DFT results

According to PBEsol on HSE06 geometries, a Ru_Ge center in Ge (at the measured lattice, charge -1, spin 1/2, about C3v symmetry, nucleus: Ru with 4 Ge at 2.34 to 2.37 Å, part of the defect and with the most spin) (remark: transition-metal guests' couplings missed their lab check; sensitive to the k-mesh; rough, as it's sensitive to the k-mesh; the orbital term is left out, and may be large) has an isotropic hyperfine coupling constant a_iso for ruthenium-101 of 3.26 MHz and an axial HFC constant b for Ru-101 (A_parallel = a + 2b) of -13.2 MHz.